Computed values

At the r2SCAN+rVV10 level, Rb2Hg2SnBr8 [C2/m] shows a Rb 4p orbital occupancy per atom of 6.0, a band center ε_4p − E_VBM of occupied Rb states of -10.40 eV, a Hg 5d orbital occupancy per atom of 9.9, a band center ε_5d − E_VBM of occupied Hg states of -6.93 eV, a Sn 5s orbital occupancy per atom of 2.0 and a band center ε_5s − E_VBM of occupied Sn states of -5.12 eV. According to DFT (r2SCAN), Sr2In3Ge [Cm] has a Ge 4p orbital occupancy per atom of 3.2 and an occupied Ge 4p band center relative to the Fermi level of -2.49 eV. At the r2SCAN+rVV10 level, K2LaUTe4 [P2/m] shows a K 3p orbital occupancy per atom of 6.0, a band center ε_3p − E_VBM of occupied K states of -14.82 eV, a La 5d orbital occupancy per atom of 1.8, a La 4f orbital occupancy per atom of 0.2, a band center ε_4f − E_VBM of occupied La states of -2.16 eV and a U 6d orbital occupancy per atom of 1.9. According to r2SCAN+U, monoclinic NaLiPuCl5 (sodium lithium plutonium chloride) [#15] has a Pu 6d orbital occupancy per atom of 1.7, a Pu 5f orbital occupancy per atom of 5.2, a band center ε_5f − E_VBM of occupied Pu states of -0.66 eV, a Cl 3p orbital occupancy per atom of 5.5 and a band center ε_3p − E_VBM of occupied Cl states of -2.80 eV. According to r2SCAN+rVV10, tetragonal La7GeBi2N2 [#139] has a N 2p orbital occupancy per atom of 3.8 and an occupied N 2p band center relative to the Fermi level of -3.44 eV. According to r2SCAN+rVV10, C22H30CdCl2N10O6S2 [P-1] has a Cl 3p orbital occupancy per atom of 5.7 and a band center ε_3p − E_VBM of occupied Cl states of -1.38 eV. According to DFT (r2SCAN), hexagonal La3PtCu2In3 intermetallic [#189] has a Cu 3d orbital occupancy per atom of 9.7, an occupied Cu 3d band center relative to the Fermi level of -3.16 eV, an In 5s orbital occupancy per atom of 1.1, an occupied In 5s band center relative to the Fermi level of -5.55 eV, an In 5p orbital occupancy per atom of 2.2 and an occupied In 5p band center relative to the Fermi level of -2.15 eV. At the DFT (r2SCAN) level, monoclinic Ca3TaNb2N6 (calcium tantalum niobium nitride) [#12] shows a Ta 5d orbital occupancy per atom of 2.9, an occupied Ta 5d band center relative to the Fermi level of -4.91 eV, a Nb 4d orbital occupancy per atom of 3.2, an occupied Nb 4d band center relative to the Fermi level of -4.31 eV, a N 2p orbital occupancy per atom of 4.3 and an occupied N 2p band center relative to the Fermi level of -4.48 eV. According to DFT (r2SCAN), tetragonal CoPd5P (cobalt palladium phosphide) [#123] has a Co 3d orbital occupancy per atom of 7.4, an occupied Co 3d band center relative to the Fermi level of -3.11 eV, a Pd 4d orbital occupancy per atom of 9.3, an occupied Pd 4d band center relative to the Fermi level of -3.11 eV, a P 3p orbital occupancy per atom of 3.4 and an occupied P 3p band center relative to the Fermi level of -5.41 eV. At the DFT (r2SCAN) level, tetragonal Cr4Ir5Zn intermetallic [#123] shows a Cr 3d orbital occupancy per atom of 5.0, an occupied Cr 3d band center relative to the Fermi level of -2.08 eV, an Ir 5d orbital occupancy per atom of 8.0, an occupied Ir 5d band center relative to the Fermi level of -3.13 eV, a Zn 3d orbital occupancy per atom of 9.9 and an occupied Zn 3d band center relative to the Fermi level of -7.28 eV. According to r2SCAN+U, NaNpO3 [Cc] has a Np 6d orbital occupancy per atom of 1.6, a band center ε_6d − E_VBM of occupied Np states of -3.91 eV, a Np 5f orbital occupancy per atom of 3.6, a band center ε_5f − E_VBM of occupied Np states of -1.57 eV, an O 2p orbital occupancy per atom of 4.7 and a band center ε_2p − E_VBM of occupied O states of -2.95 eV. At the DFT (r2SCAN) level, orthorhombic CoIr2 intermetallic [#71] shows a Co 3d orbital occupancy per atom of 7.7, an occupied Co 3d band center relative to the Fermi level of -2.49 eV, an Ir 5d orbital occupancy per atom of 7.9 and an occupied Ir 5d band center relative to the Fermi level of -3.96 eV. According to DFT (r2SCAN), orthorhombic Ba3In2Si3 (barium indium silicide) [#63] has a Ba 5p orbital occupancy per atom of 5.9, an occupied Ba 5p band center relative to the Fermi level of -14.08 eV, an In 5s orbital occupancy per atom of 1.2, an occupied In 5s band center relative to the Fermi level of -6.13 eV, an In 5p orbital occupancy per atom of 2.2 and an occupied In 5p band center relative to the Fermi level of -3.60 eV. According to DFT (r2SCAN), TaFeCoZn [F-43m] has a Ta 5d orbital occupancy per atom of 4.4, an occupied Ta 5d band center relative to the Fermi level of -2.52 eV, a Fe 3d orbital occupancy per atom of 6.9, an occupied Fe 3d band center relative to the Fermi level of -1.87 eV, a Co 3d orbital occupancy per atom of 7.8 and an occupied Co 3d band center relative to the Fermi level of -2.20 eV. According to r2SCAN+rVV10, monoclinic TlAgHgCl5 (thallium silver mercury chloride) [#15] has a Tl 6s orbital occupancy per atom of 2.0, an occupied Tl 6s band center relative to the Fermi level of -3.05 eV, a Tl 6p orbital occupancy per atom of 0.7, an Ag 4d orbital occupancy per atom of 9.5, an occupied Ag 4d band center relative to the Fermi level of -3.33 eV and a Hg 5d orbital occupancy per atom of 10. At the DFT (r2SCAN) level, orthorhombic Ca5Ge2As6 [#55] shows a Ge 4s orbital occupancy per atom of 1.3, a band center ε_4s − E_VBM of occupied Ge states of -9.58 eV, a Ge 4p orbital occupancy per atom of 2.5, an As 4s orbital occupancy per atom of 1.7, a band center ε_4s − E_VBM of occupied As states of -10.39 eV and an As 4p orbital occupancy per atom of 4.3.